Computed values

Formula; Space group; Theory; Result
Al₂Ti₃O₉; C2/c, monoclinic; r2SCAN; "calculated density 4.15 g/cm^3; ΔE vs. competing phases 50 meV atom⁻¹; crystal binding energy relative to isolated atoms 6.61 eV per atom"
CuSb₂; Fm-3m, cubic; r²SCAN+rVV10; "calculated density 7.34 g/cm^3; ΔE vs. competing phases 199 meV atom⁻¹; crystal binding energy relative to isolated atoms 3.04 eV per atom; DOS at the Fermi level 0.43 per eV per atom"